compound & method & remark & result & observed \\
\hline
BaSn0.5Ge0.5O3/Sr0.5Ca0.5Hf0.25Sn0.75O3 on BaSn0.5Ge0.5O3(001) & a dielectric-dependent hybrid + spin-orbit coupling & this method failed a lab check: barrier for electrons & barrier height for electrons going from BaSn$_{0.5}$Ge$_{0.5}$O$_3$ to Sr$_{0.5}$Ca$_{0.5}$Hf$_{0.25}$Sn$_{0.75}$O$_3$ 2.95 eV & - \\
In0.5Al0.5P0.9375Sb0.0625/GaP0.5625Sb0.4375 on GaAs(001) & HSE06 + spin-orbit coupling & - & barrier height for electrons going from In$_{0.5}$Al$_{0.5}$P$_{0.9375}$Sb$_{0.0625}$ to GaP$_{0.5625}$Sb$_{0.4375}$ 0.153 eV; barrier height for holes going from In$_{0.5}$Al$_{0.5}$P$_{0.9375}$Sb$_{0.0625}$ to GaP$_{0.5625}$Sb$_{0.4375}$ -0.763 eV; calculated band gap of In$_{0.5}$Al$_{0.5}$P$_{0.9375}$Sb$_{0.0625}$ 1.95 eV; calculated band gap of GaP$_{0.5625}$Sb$_{0.4375}$ 1.34 eV & - \\
AgTa$_{0.75}$Sb$_{0.25}$O$_3$/KNbO$_3$ heterojunction, (001) orientation, at the in-plane lattice constant of SrTiO$_3$ & a dielectric-dependent hybrid + spin-orbit coupling & this method failed a lab check: barrier for electrons & barrier height for electrons going from AgTa$_{0.75}$Sb$_{0.25}$O$_3$ to KNbO$_3$ -0.939 eV & - \\
Ge/Si on Si0.40625Ge0.59375(001) & HSE06 + spin-orbit coupling & - & barrier height for electrons going from Ge to Si -0.695 eV; barrier height for holes going from Ge to Si 0.736 eV; calculated band gap of Ge 0.691 eV; calculated band gap of Si 0.732 eV & the interface of Si with Ge: conduction band offset = 0.05 eV (in size, (001) face, Ge deposited by CVD on (001) Si, probably not pseudomorphic, reverse-bias capacitance), valence band offset = 0.81 eV (Ge's edge is the higher, strained Ge on (001) Si) \\
GaSb/In$_{0.75}$Al$_{0.1875}$Ga$_{0.0625}$As heterojunction, (001) orientation, at the in-plane lattice constant of GaSb & HSE06 + spin-orbit coupling & - & barrier height for electrons going from GaSb to In$_{0.75}$Al$_{0.1875}$Ga$_{0.0625}$As -0.661 eV; barrier height for holes going from GaSb to In$_{0.75}$Al$_{0.1875}$Ga$_{0.0625}$As 0.587 eV; calculated band gap of GaSb 0.589 eV; calculated band gap of In$_{0.75}$Al$_{0.1875}$Ga$_{0.0625}$As 0.516 eV & - \\
Zn$_{0.1875}$Cd$_{0.3125}$Mg$_{0.5}$Se/MgS$_{0.375}$Se$_{0.0625}$Te$_{0.5625}$ heterojunction, (001) orientation, at the in-plane lattice constant of Hg$_{0.5}$Cd$_{0.5}$Se & HSE06 + spin-orbit coupling & - & barrier height for electrons going from Zn$_{0.1875}$Cd$_{0.3125}$Mg$_{0.5}$Se to MgS$_{0.375}$Se$_{0.0625}$Te$_{0.5625}$ 0.800 eV; barrier height for holes going from Zn$_{0.1875}$Cd$_{0.3125}$Mg$_{0.5}$Se to MgS$_{0.375}$Se$_{0.0625}$Te$_{0.5625}$ -0.240 eV; calculated band gap of Zn$_{0.1875}$Cd$_{0.3125}$Mg$_{0.5}$Se 2.32 eV; calculated band gap of MgS$_{0.375}$Se$_{0.0625}$Te$_{0.5625}$ 2.88 eV & - \\
In0.0625Ga0.9375P0.1875Sb0.8125/CdSe on Cd0.75Mg0.25Se(110) & HSE06 + spin-orbit coupling & this method failed a lab check: barrier for electrons & barrier height for electrons going from In$_{0.0625}$Ga$_{0.9375}$P$_{0.1875}$Sb$_{0.8125}$ to CdSe -0.439 eV & - \\
Zn0.375Cd0.625Se/Cd0.4375Mg0.5625S0.375Se0.625 on InP(001) & HSE06 + spin-orbit coupling & - & barrier height for electrons going from Zn$_{0.375}$Cd$_{0.625}$Se to Cd$_{0.4375}$Mg$_{0.5625}$S$_{0.375}$Se$_{0.625}$ 0.455 eV; barrier height for holes going from Zn$_{0.375}$Cd$_{0.625}$Se to Cd$_{0.4375}$Mg$_{0.5625}$S$_{0.375}$Se$_{0.625}$ 0.586 eV; calculated band gap of Zn$_{0.375}$Cd$_{0.625}$Se 1.62 eV; calculated band gap of Cd$_{0.4375}$Mg$_{0.5625}$S$_{0.375}$Se$_{0.625}$ 2.66 eV & - \\